[r2SCAN] Mg4B6O12Te(211) (I-43m, No. 217): specific surface energy = 1.11 J/m²
[r2SCAN] Ag3Hg (Pm-3m), (100) surface: specific surface energy = 0.88 J/m²
[r2SCAN] scandium monosulfide(20-21) (P63/mmc, No. 194): specific surface energy = 0.93 J/m²
[r2SCAN+rVV10] NaTaSe2 (P63/mmc), (0001) surface (remark: may be polar): specific surface energy = 1.03 J/m²
[r2SCAN+rVV10] In2BiAs2 (P-6m2), (10-10) surface (remark: perhaps lowered by a distortion): specific surface energy = 0.47 J/m²
[r2SCAN] ZrCuZn2 (Fm-3m), (211) surface (remark: perhaps lowered by a distortion): specific surface energy = 1.50 J/m²
[r2SCAN+rVV10] ordered GaSb0.5As0.5(100) (Pmn21, No. 31): specific surface energy = 0.62 J/m²
[r2SCAN+rVV10] ordered NaIn0.5Al0.5Ge2(101) (Cc, No. 9) (remark: may be polar): specific surface energy = 0.83 J/m²
[r2SCAN] TlGe2BO6(100) (I41/a, No. 88): specific surface energy = 0.51 J/m²
[r2SCAN] NaMgScTeSe2(01-15) (R3m, No. 160): specific surface energy = 0.46 J/m²
[r2SCAN] La2RhIrO6(11-1) (C2/m, No. 12): specific surface energy = 1.39 J/m²
[r2SCAN] DyGa2Sn14 (F-43m), (111) surface: specific surface energy = 0.57 J/m²
[r2SCAN] Cu3TeSe2 (Imm2), (021) surface: specific surface energy = 0.33 J/m²
[PBEsol] Ni2Al(331) (Fm-3m, No. 225), nonmagnetic calculation: specific surface energy = 0.54 J/m²
[r2SCAN] Co3PtGa5(10-17) (R3m, No. 160): specific surface energy = 1.30 J/m²
[r2SCAN] GeB39As37Te (P3), (01-11) surface (remark: may be polar): specific surface energy = 1.66 J/m²